DFT results

hybrid DFT (HSE06) gives a (11-20)-oriented film of Ba2Pt intermetallic (t ≈ 9 Å, outermost Pt atoms replaced with Pd) a calculated energy band gap of 0.00 eV.

hybrid DFT (HSE06) gives Pb2SeTe in P2/m a calculated HOMO-LUMO gap of 0.832 eV.

MS0 predicts that a neutral Hf vacancy in HfNi4Al3 in P4/mmm (32-atom cell, from the pure elements) (remark: doubtful: it includes the strain energy of another functional's geometry) has a defect formation enthalpy ΔH_f of 3.09 eV.

HISS predicts that the (110) surface of In2GeSTe2 in I4mm (11.8 Å film) has a calculated energy band gap of 0.00 eV.

DFT (r2SCAN) gives hexagonal Ni3Ru3GeSi2 in P-62m, no. 189 a formation enthalpy of -0.44 eV per atom.

PBEsol+SOC gives the (11-20) surface of RhCo3Ni2 in P3m1 (3.8 Å film) an E_vac − E_F of 4.59 eV.

DFT (r2SCAN) gives an As-for-S substitution (AsS) (site 2 of 2) in a sheet of Mo2S2SeTe (with 8.33% arsenic) (remark: doubtful) an E_vac − E_F of 5.15 eV.

DFT (PBEsol) gives rhombohedral GaBSb2 in R3m, no. 160 a lattice parameter a of 3.994 Å and a cell length c of 19.98 Å.

hybrid DFT (HSE06) gives a neutral Al monovacancy (VAl) (next to 2 P and 2 Sb) in orthorhombic ordered AlP0.2Sb0.8 in Imm2, no. 44 (70-atom cell, chemical potentials of the pure elements) (remark: doubtful: it includes the strain energy of another functional's geometry) a defect formation enthalpy ΔH_f of 3.46 eV.

MEAM (force field) predicts that triclinic Ni2Cu13 intermetallic in P-1, no. 2 has a volume per atom of 11.7 Å^3/atom.

hybrid DFT (HSE06) predicts that the (11-20) surface of trigonal TaCrGaC (tantalum chromium gallium carbide) in P-3m1, no. 164 (6.0 Å slab) has a calculated energy band gap of 0.00 eV.

DFT (PBEsol) predicts that CaNi4Si6 in I-42m (remark: without LO-TO splitting) has a maximum zone-center phonon frequency (no LO-TO splitting) of 457 cm^-1.

hybrid DFT (HSE06) gives the (010) surface of monoclinic Cs2PbZn2S4 (cesium lead zinc sulfide) in C2/m, no. 12 (8.1 Å slab) a calculated lowest direct band-gap energy E_dir of 2.633 eV.

DFT (PBEsol) predicts that a neutral Zn monovacancy (VZn) (next to 1 S and 3 Se) in trigonal Zn3CdS3Se in P3m1, no. 156 (32-atom cell, chemical potentials of the pure elements) has a defect formation enthalpy ΔH_f of 3.36 eV.

hybrid DFT (HSE06) predicts that tetragonal KBrF4 in I4/mcm, no. 140 has a calculated widest gap in the density of states around E_F of 5.114 eV and a calculated HOMO-LUMO gap of 5.114 eV.

r2SCAN+SOC predicts that a neutral Pd vacancy (site 2 of 4) in Pd8AgZn2 in C2/m (33-atom cell, from the pure elements) (remark: doubtful: it includes the strain energy of another functional's geometry) has a defect formation enthalpy ΔH_f of 1.13 eV.

hybrid DFT (HSE06) gives a Ga-for-Au substitution (GaAu) in cubic Ti3AuH3 (titanium gold hydride) in Pm-3n, no. 223 (1 in every 4 substituted) a density of electronic states g(E) within roughly 0.4 eV on either side of the Fermi level of 0.314 states/eV per atom.

DFT (r2SCAN) predicts that tetragonal CaAl2Te4 (calcium aluminum telluride) in P4/nbm, no. 125 has an orientationally averaged effective hole mass (harmonic average) of 0.510 m₀.

mBJ predicts that a Fe-for-Sn substitution (FeSn) in ilmenite SnCdO3 in R-3, no. 148 (1 in every 8 substituted) has a total spin moment per cell of 2 Bohr magnetons and a maximum spin magnetic moment on a single atom of 1.722 Bohr magnetons.

vdW-DF gives the (11-20) surface of Al2BPAs2 in P3m1 (3.7 Å film) an ionization energy of 4.89 eV.

hybrid DFT (HSE06) predicts that a Se-for-Te substitution (SeTe) (next to 3 Pb and 3 Sn) in rhombohedral Pb3SnTe4 (lead tin telluride) in R-3m, no. 166 (1 in every 16 substituted) (remark: doubtful: the cells may differ in a second way, such as a distortion that only some of them made, so their differences needn't come from the stated change) has a calculated widest gap in the density of states around E_F of 0.893 eV and a calculated HOMO-LUMO gap of 0.893 eV.

MS-B86bl gives Ga substituting for Al (11-fold site) in CrPt2Al4 in C2/m (1 in 24) (remark: doubtful: it includes the strain energy of another functional's geometry) a substitutional energy of 0.49 eV.

PET-OMAD-S (machine-learned potential) gives triclinic Sb4In2SeS7Cl2 in P1, no. 1 a VRH shear modulus G of 27.92 GPa, an aggregate Young's modulus Y (VRH) of 70.53 GPa, an ω_max(Γ) of the simulation cell of 289.1 cm^-1, a ΔE_mix vs. C2/m Sb2InSe4Cl and C2/m Sb2InS4Cl of 3.749 meV/atom, a Poisson's ratio (Voigt–Reuss–Hill average) of 0.263 and a longitudinal sound velocity v_l (polycrystalline) of 4.127 km s⁻¹.

r2SCAN+D4 predicts that the (11-20) surface of trigonal GaIn3PAs3 in P3m1, no. 156 (10.5 Å slab) has an ionization energy of 5.28 eV.

DFT (r2SCAN) predicts that the (100) surface of Ag2In3 in P4/mbm (11.2 Å film) has a calculated energy band gap of 0.00 eV.

DFT (r2SCAN) gives tetragonal RuNbO4 (ruthenium niobium oxide) in I41md, no. 109 a lattice parameter a of 6.793 Å, a cell length c of 5.811 Å, a ρ_calc of 6.391 g/cm³, an average nearest-neighbor distance of 1.968 Å and a minimum interatomic distance of 1.929 Å.

DFT (PBEsol) predicts that a Cd-for-Au substitution (CdAu) in orthorhombic RbKAuAs (rubidium potassium gold arsenide) in Ama2, no. 40 (1 in every 8 substituted) (remark: doubtful) has a total spin moment per cell of 0.250 Bohr magnetons and a maximum spin magnetic moment on a single atom of 0.011 Bohr magnetons.

DFT (r2SCAN) predicts that trigonal MgCrF6 (magnesium chromium fluoride) in P312, no. 149 has a maximum spin magnetic moment on a single atom of 1.731 Bohr magnetons.

hybrid DFT (HSE06) gives the (0001) surface of hexagonal MoGe2 (molybdenum germanide) in P6222, no. 180 (13.5 Å slab) (remark: doubtful: it includes the strain energy of another functional's geometry) a γ_surf of 1.61 J m-2.

DFT (r2SCAN) predicts that the (110) surface of ScZrInGa in P4mm (6.5 Å film) (remark: doubtful) has a density of electronic states g(E) within roughly 0.2 eV on either side of the Fermi level of 0.936 states/eV per atom.

DFT (PBEsol) gives a neutral Al monovacancy (VAl) (site 2 of 5) in orthorhombic ordered AlAs0.75Sb0.25 in Amm2, no. 38 (48-atom cell, chemical potentials of the pure elements) (remark: doubtful) a defect formation enthalpy ΔH_f of 2.73 eV.

PBEsol+DMFT predicts that a Co-for-Cr substitution (CoCr) in tetragonal CrAu6In intermetallic in P4/mmm, no. 123 (1 in every 4 substituted) (remark: not the ground state) has a max. long-lived d moment (PM state) of 4.520 Bohr magnetons and a max. d-shell μ_inst of 4.577 Bohr magnetons.